First-principles data

MoO2, sheet by PBE0@PBE => electron affinity 4.92 eV
SnGeBi4Te8, nanosheet by SCAN (remark: doubtful) => electron affinity 4.80 eV
MgSnS2, nanosheet, +1% uniaxial strain along a shortest lattice vector by DFT-r2SCAN (remark: doubtful) => electron affinity 4.42 eV
Sb2S3, nanosheet, +1% biaxial strain in its plane by BLYP+D3 => electron affinity 4.71 eV
PbBr2, nanosheet by DFT (LDA) => electron affinity 4.46 eV
KI, nanosheet, on the lattice of TlI by DFT (LDA) => electron affinity 1.87 eV
RuNiCl6, nanosheet by RPBE => electron affinity 5.74 eV
ScGe2SbS5, nanosheet by DFT (LDA) (remark: doubtful) => electron affinity 5.81 eV